Computed values

crystal & space group & theory & elongation of the equilibrium shape & flatness of the equilibrium shape & share of the equilibrium shape on its main form of face [%] & mean surface energy of the equilibrium shape [J/m²] & formation energy of a 5 nm particle [eV per atom] & sphericity of the equilibrium shape \\
\hline
AgZn2AlSe4 & I-42m & r2SCAN+rVV10 & 1 & 1.01 & 47 & 0.555 & -0.655 & 0.93 \\